With BEEF-vdW, we obtain for the (110) face of cubic Al2CrIr [Fm-3m] (4.2 Å thick film) a work function φ of 4.82 eV.
With DFT-PBEsol, we obtain for the (100) face of orthorhombic AgF8GaNi2 [Cmmm] (10.0 Å thick film) a net spin moment of 0.33 μB per atom.
Calculations on the (10-10) face of rhombohedral RuTi4 [R-3m] (6.4 Å thick film) with DFT-HSE06 yield a calculated band gap of 0.00 eV.
Calculations on AuCu2Al3 [P4/mmm] with DFT-PBEsol yield an average DOS within approximately ±0.4 eV of the Fermi level of 0.257 states/eV per atom.
Calculations on Pb_Bi in monoclinic BiGeSe2Y4 [P2/m] (sublattice concentration 1/4) with DFT-r2SCAN yield a unit cell dimension a of 7.265 Å, a lattice constant b of 4.213 Å, a lattice parameter c of 7.344 Å, a mean distance between the dopant and its 6 nearest neighbours of 2.997 Å and a per-atom volume change ΔV/V0 of 0.105 %.
With DFT-r2SCAN, we obtain for the (11-20) surface of FrZnBi [P-6m2] (7.0 Å film) a CBM depth below vacuum of 2.61 eV.
Calculations on Si_Ge (4-fold site) in tetragonal Ca2Ge3Pd4Sn [P-4m2] (sublattice concentration 1/12) with MACE-MPA-0 (machine-learned potential) yield a substitution energy E_sub of 0.05 eV.
Calculations on the (11-20) face of trigonal Cu2Se2Sr [P-3m1] (10.3 Å thick film) with DFT-HSE06 yield a γ_surf of 0.41 J/m^2.
With PBEsol+D3, we obtain for MgZn2S3 [Cmc21] (remark: doubtful: it includes the strain energy of another functional's geometry) an E_f of -1.08 eV/atom.
Calculations on Cu2ZnSnS4 [I-42m] with DFT-HSE06 yield a calculated width of the largest electronic gap close to EF of 1.164 eV and a calculated electronic gap between occupied and empty levels of 1.164 eV.
Calculations on the (11-20) face of trigonal Fe2MnNi [P3m1] (4.9 Å thick film) with DFT-r2SCAN yield an average distance from each atom to its closest neighbor of 2.434 Å, a vertical distance between the film's topmost and bottommost nuclei of 4.418 Å and a minimum atomic pair distance r_min of 2.395 Å.
With DFT-HSE06, we obtain for the (11-20) face of trigonal Au3CuIn2Sn3 [P3m1] (9.2 Å thick film) (remark: doubtful: it includes the strain energy of another functional's geometry) a γ_surf of 0.54 J/m^2.